rhombohedral tin monoselenide (SnSe) (space group R-3m)
functional: r2SCAN+rVV10
net magnetic moment μ: 0.00 μB/atom

CoAl(BO3)2 (space group R-3)
functional: HSEsol
net magnetic moment μ: 0.00 μB/atom

rhombohedral ZnGa2GeO6 (space group R3)
functional: r2SCAN meta-GGA
net magnetic moment μ: 0.00 μB/atom

trigonal Ba7LaSi16 (space group P-3m1)
functional: r2SCAN+rVV10
net magnetic moment μ: 0.00 μB/atom

rhombohedral SrHf(BO3)2 (space group R-3)
functional: r2SCAN meta-GGA
net magnetic moment μ: 0.00 μB/atom

rhombohedral MoRe2N2 (space group R-3m)
functional: vdW-DF-cx
net magnetic moment μ: 0.00 μB/atom

InAs (space group Pa-3)
functional: r2SCAN+rVV10
net magnetic moment μ: 0.00 μB/atom

monoclinic YSb3Se6 (space group P21/c)
functional: r2SCAN meta-GGA
net magnetic moment μ: 0.00 μB/atom

orthorhombic LiGaB2O5 (space group Ima2)
functional: r2SCAN meta-GGA
net magnetic moment μ: 0.00 μB/atom

2H delafossite cuprous aluminate
functional: r2SCAN+rVV10
net magnetic moment μ: 0.00 μB/atom

orthorhombic Sc2SbS (space group Pnma)
functional: r2SCAN meta-GGA
net magnetic moment μ: 0.00 μB/atom

rhombohedral BiSbSe3 (space group R3m)
functional: r2SCAN+rVV10
net magnetic moment μ: 0.00 μB/atom

ε-Cu3Sn (space group Pmmn)
functional: r2SCAN meta-GGA
net magnetic moment μ: 0.00 μB/atom

Ca4Dy2NiAl2O11 (space group Immm)
functional: r2SCAN meta-GGA
remark: 4f moments left out
net magnetic moment μ: 0.00 μB/atom

tetragonal BaMgCdAs2 (space group P4/nmm)
functional: HSE06+D3
net magnetic moment μ: 0.00 μB/atom

monoclinic SrHoNiH5 (space group P21/m)
functional: r2SCAN meta-GGA
remark: 4f moments left out
net magnetic moment μ: 0.00 μB/atom

Na3Li2Ge3 (space group P63/mcm)
functional: r2SCAN meta-GGA
net magnetic moment μ: 0.00 μB/atom

tetragonal hafnium silicon telluride (HfSiTe) (space group P4/nmm)
functional: r2SCAN+D4
net magnetic moment μ: 0.00 μB/atom

tetragonal Pd3SeS2 (space group P42/mmc)
functional: r2SCAN+rVV10
net magnetic moment μ: 0.00 μB/atom

trigonal Lu2Cu6ScIn3O12 (space group P-31m)
functional: r2SCANh
net magnetic moment μ: 0.00 μB/atom

monoclinic barium dititanate (BaTi2O5) (space group C2)
functional: r2SCAN meta-GGA
net magnetic moment μ: 0.00 μB/atom

cubic LiCuAs (space group F-43m)
functional: DFT (PBEsol)
net magnetic moment μ: 0.00 μB/atom

tetragonal Sr2RhPd3Ge4 (space group P-4m2)
functional: r2SCAN meta-GGA
net magnetic moment μ: 0.00 μB/atom

orthorhombic Sc3Zr2 (space group Cmcm)
functional: r2SCAN+rVV10
remark: the magnetic order is undecided
net magnetic moment μ: 0.10 μB/atom